{"formula": "Ta2Ni2Zn", "sg": "P4/mbm", "xc": "r2SCAN", "volume [Å³/atom]": 14.2}
{"formula": "BaCeW2N6", "sg": "Amm2", "xc": "r2SCAN", "volume [Å³/atom]": 14.1}